DFT results

amorphous SiO2 with 4.1 OH per nm², reaction O-H* + Hf(MeCp)2Me2 → O-Hf(MeCp)2Me* + CH4 (Hf(MeCp)2Me2 = dimethylbis(methylcyclopentadienyl)hafnium) at a full inhibitor layer of acetic acid (bound by AcOH + OH* → C2H3O2* + H2O; 3.4 per nm²), 1.45 nm² cell, gas at 10 Pa | transition-state theory on ωB97M-V//r2SCAN+rVV10 (remark: not checked against measurements; one patch of a glass that a learned potential made; the slab has a lower form; with estimated vibrations) | log10[k(250 °C)/s⁻¹] for the adsorbed precursor state reacting: -3.9